Simulation summary

We ran optB88-vdW//rev-vdW-DF2 on SiClCH3 adsorbed on Co(0001) (remark: the same calculation in rev-vdW-DF2 missed its lab check) and found that its ΔE_form (ref. CH4(g), SiH4(g), HCl(g), H2(g)) is -1.86 eV.